Computed values

| compound | symmetry | case | theory | shortest Gd–As bond length, q = 0 [angstrom] | magnitude of the Gd displacement from its lattice site for defect charge 0 [angstrom] |
|---|---|---|---|---|---|
| In₃AlAs₄ | P4̄3m, No. 215 | point defect Gd_Al, ordered alloy | DD-RSH-CAM | 2.79 | 0.04 |